Sc3Nb2N6 (space group C2/m) / r2SCAN / ρ_calc: 5.23 g/cc / energy above the convex hull of competing phases: 112 meV/atom / E_coh: 6.53 eV atom⁻¹ / D(EF): 0.24 per eV per atom
Co₂AlB (space group Fm-3m) / r2SCAN / ρ_calc: 6.92 g/cc / energy above the convex hull of competing phases: 359 meV/atom / E_coh: 4.86 eV atom⁻¹ / D(EF): 0.30 per eV per atom